the gas-phase reaction Ru2Cl4(CO)6 → Ru2Cl4(CO)5 + CO by PBE0-D3(BJ) (remark: the same calculation in ωB97M-V missed its lab check) -> ΔHr(T = 298 K) 57.6 kJ mol⁻¹, reaction entropy change, ΔSr, at 298 K and 1 bar 153 J/(mol K)